First-principles data

- gaseous SnMe3Br: PBE0-D3(BJ) total dipole moment 3.34 D, ε_HOMO -7.60 eV, calculated HOMO–LUMO gap 7.02 eV, E_ZPE 285.8 kJ/mol, entropy at 298 K and standard pressure 415 J/(mol K), wavenumber of the strongest IR-active mode in the harmonic approximation 792 cm^-1
- the Σ39 (752)[-111] symmetric tilt grain boundary in CsCl-type NiAl: LAK + Landauer transport (remark: the same calculation in r2SCAN missed its lab check on pure metals' clean boundaries) area-normalized resistance 0.845 fΩ m², R̄ 46.8 %, G/A (Landauer) 0.5538 ×10¹⁵ S/m²
- neutral Sn atom interacting with a neutral Ir atom in vacuum, lowest unrestricted SCF solution located: scalar-relativistic r²SCAN ⟨S²⟩(R = 0.9 Å) 0.76, ⟨S²⟩(R = 1 Å) 0.76, ⟨S²⟩(R = 1.1 Å) 0.76, ⟨S²⟩(R = 1.2 Å) 0.76, ⟨S²⟩(R = 1.3 Å) 0.76, ⟨S²⟩(R = 1.4 Å) 0.76
- amorphous indium zinc oxide with an atomic In:Zn ratio of 1:5, O atom (bonded to 1 In and 3 Zn; 3.59 Å from the defect) at an O vacancy holding one H (charge -1; as H on metal; the missing O was bonded to 4 Zn; nearest metals Zn at 1.8 Å, Zn at 1.9 Å, Zn at 2.1 Å, Zn at 2.7 Å and Zn at 3.1 Å): LAK on r²SCAN geometries (remark: such values missed their lab check; a learned potential made the glass; it may ionize in a larger cell; metals trap two of the electrons, and in HSE06 such forms are almost never as stable as charge +1) ¹⁷O NMR quadrupolar coupling parameter C_Q -2.75 MHz
- gas-phase reaction WCl5 + C6H5OH → W(OC6H5)Cl4 + HCl, second reactant: a molecular model of a phenolic hydroxyl; surface modeled: an oxidised carbon mask, or a resist: PW6B95-D3(BJ)//ωB97X-D3(BJ) (remark: not checked against measurements; strong spin-orbit coupling is left out) enthalpic barrier at 298 K from infinitely separated reactants along the doublet reaction path 6.4 kJ/mol
- monoclinic ZrO2 (space group P21/c), F on O's site next to interstitial F, charge 0, on the O site with 3 Zr at 2.05 to 2.16 Å: r²SCAN net atomic charge from Bader analysis for one O atom 4.5 Å from the center of the defect -1.35 e, net atomic charge from Bader analysis for one Zr atom 4.8 Å from the center of the defect 2.67 e
- gas-phase ion-pair formation e⁻ + GeMe3(OSiMe3) → GeMe2(OSiMe3)⁺ + CH3⁻ + e⁻: r²SCAN-D4//ωB97X-D3(BJ) (remark: not checked against measurements) thermodynamic threshold (T = 0 K) 9.53 eV
- methyl-functionalized amorphous SiO2 (model of SiOCH) with 2.8 Si-CH3/nm² and 1.4 OH/nm², tricarbonyl(trimethylenemethane)ruthenium adsorbed on a full inhibitor layer of HCOOH (bound by HCOOH + OH* → CHO2* + H2O; 1.4 per nm²), 1.45 nm² of surface per supercell: r²SCAN+rVV10 (remark: not checked against measurements; one patch of a glass that a learned potential made; the slab may have a lower form) molecular ΔE_ads (negative for binding) -0.52 eV
- a-InGaZnO4 (cooling rate 3 K/ps), O atom (bonded to 1 In, 1 Ga and 1 Zn at 1.87 to 2.12 Å), non-defective cell, melt-quench realization 3: LAK on r²SCAN geometries (remark: such values missed their lab check; a learned potential made the glass) ¹⁷O NMR quadrupolar coupling parameter C_Q 3.12 MHz
- amorphous In-Ga-Zn-O (In:Ga:Zn = 3:1:1), O atom (bonded to 4 In; 2.83 Å from the defect) at an O vacancy holding one H (charge -1; as H on metal; the missing O was bonded to 3 In; nearest metals In at 1.8 Å, In at 2.0 Å, In at 2.5 Å, Zn at 2.6 Å and In at 3.6 Å): LAK on r²SCAN geometries (remark: such values missed their lab check; a learned potential made the glass; metals trap two of the electrons, and in HSE06 such forms are almost never as stable as charge +1) ¹⁷O NMR quadrupolar coupling parameter C_Q 3.25 MHz
- aqueous [WO2(C2H5O2)(OH)(H2O)], distorted octahedral, singlet, ligand bound by 1 alcohol O and 1 alcohol OH, protonated at coordinated alcohol O; ligand, in any protonation state: ethylene glycol: B3LYP-D4/C-PCM with no outer waters bond length from W to the ligand's alcohol O 1.936 Å, bond length from W to the ligand's alcohol OH 2.359 Å, W–oxo bond length 1.739 Å, W–O(hydroxide) bond distance 1.935 Å, W–OH2 bond length 2.388 Å
- gaseous Sn(OtBu), name: (tert-butoxo)tin: ωB97X-D3(BJ) Sn partial atomic charge (Hirshfeld) 0.24 e, Hirshfeld charge q(OtBu) -0.24 e, net Hirshfeld spin population at the Sn site 0.90, tert-butoxo ligand spin population (Hirshfeld analysis) 0.10
- CCN adsorbed on the Si-terminated TaSi2(10-12) surface: rev-vdW-DF2 (remark: this method missed its lab check; the surface itself rearranges) E_form (ref. CH4(g), NH3(g), H2(g)) 3.07 eV
- gas-phase dissociative ionization e⁻ + SiHEt → SiH⁺ + C2H5 + 2 e⁻: ωB97M-V//ωB97X-D3(BJ) (remark: not checked against measurements) thermodynamic threshold (T = 0 K) 10.73 eV
- (50-52) boundary between twin-related grains of WC-type MoP: r²SCAN (remark: a lower structure may exist; may depend on the cell's size) d_min(Mo-Mo) 3.04 Å, shortest Mo–P interatomic distance 2.26 Å, d_min(P-P) 2.13 Å
- LaPd2Ga2 (space group P4/nmm), r2SCAN structure: r²SCAN (remark: a lower, magnetic state may exist) ρλ along the a axis at constant λ 9.88 ×10⁻¹⁶ Ω m², resistivity–mean free path product for transport along c, constant-λ approximation 32.6 ×10⁻¹⁶ Ω m², constant-mean-free-path ρλ (harmonic mean over the three principal axes) 12.9 ×10⁻¹⁶ Ω m²
- the reaction P(CH3)2* → PCH3* + CH3* on Al-terminated θ-CuAl2(001): harmonic transition-state theory on r²SCAN+rVV10//rev-vdW-DF2 (remark: the same calculation in rev-vdW-DF2 missed its lab check on barriers) log10 of the rate constant of the forward reaction in s⁻¹ at 200 °C -1.3, log10 of the rate constant of the forward reaction in s⁻¹ at 300 °C 1.3, log10 of the rate constant of the forward reaction in s⁻¹ at 400 °C 3.1, common logarithm of the rate constant of the back reaction in s⁻¹ per site, at 300 °C and unit coverages -4.3
- monoclinic HfO2 (space group P21/c), In on Hf's site next to N on O's site, charge +3, at a 3-fold site of O, C1 symmetry, local vibrational mode: the highest of 2: r²SCAN (remark: its lab check passed, but had no case like this) harmonic wavenumber 1113 cm^-1, localised-mode wavenumber in the harmonic approximation for ¹⁵N rather than ¹⁴N on the defect's N site 1091 cm^-1, harmonic LVM frequency with one ¹⁶O located 1.35 Å from the defect N replaced by ¹⁸O 1096 cm^-1
- gas-phase dissociation GeCl2(NMe3) → GeCl2 + NMe3: ωB97M-V//ωB97X-D3(BJ) (remark: not checked against measurements) bond cleavage energy at 0 K 1.15 eV
- La in place of Hf paired with a vacancy of O at the 180° domain wall on (010) in polar orthorhombic (Pca21) HfO2, with the tetragonal pattern reversed and the polar layers in register, which is locally Pbca, charge +1, defect at (0, 0, 0) and (-0.25, -0.25, -0.25) of the non-polar parent's cell, 3-fold O site, one defect per 53 Å² of wall, wall moving with oxygen crossing the cation plane: r²SCAN+rVV10 (remark: not checked against measurements) activation energy for motion of an equal area of pristine domain wall 0.826 eV
- neutral Fe atom interacting with a neutral Te atom in vacuum, lowest unrestricted SCF solution located: scalar-relativistic r²SCAN net number of unpaired electrons at 1.3 Å 4, net number of unpaired electrons at 1.4 Å 4, net number of unpaired electrons at 1.5 Å 2, net number of unpaired electrons at 1.6 Å 4, net number of unpaired electrons at 1.8 Å 4, net number of unpaired electrons at 2 Å 4
- the gas-phase ion-pair formation e⁻ + MgMe(NH2) → Mg(NH2)⁺ + CH3⁻ + e⁻: r²SCAN-D4//ωB97X-D3(BJ) (remark: not checked against measurements) thermodynamic threshold (T = 0 K) 9.78 eV
- shorted SrRuO3(001)/BaTiO3(001)/SrRuO3(001) MFM stack (tetragonal P4mm ferroelectric, SrO electrode termination), 17 cation planes thick, ending in TiO2, cubic perovskite SrRuO3 strained to fit the film, abrupt single-domain model, with Zr in place of all the outermost cations at its top interface, at the top electrode: TASK on r²SCAN+rVV10 geometries (remark: the same calculation in r2SCAN+rVV10 missed its lab check; a band edge is near the Fermi level in r2SCAN+rVV10, so carriers may spill into the film; includes any change in the interface's bonding) change in the interfacial barrier E_C − E_F on ferroelectric switching (P away from minus toward the electrode) 0.26 eV
- beta-Si3N4, point defect Ir_i, overall spin moment 1 μB when the defect charge is -2, 0 μB when it is -3, metastable arrangement when it is -3: r²SCAN (remark: one charge is never the lowest (negative U); such values missed their lab check) lattice relaxation energy in charge state -2, starting from the relaxed structure of charge state -3 0.64 eV, Huang–Rhys factor S for relaxation in charge state -2 from the geometry of charge state -3 8.4, effective vibrational quantum ħΩ at charge -2 along the generalized coordinate Q between charge states -2 and -3 63 meV, lattice relaxation energy in charge state -3, starting from the relaxed structure of charge state -2 0.69 eV, Huang–Rhys factor S for relaxation in charge state -3 from the geometry of charge state -2 8.6, effective vibrational quantum ħΩ at charge -3 along the generalized coordinate Q between charge states -2 and -3 69 meV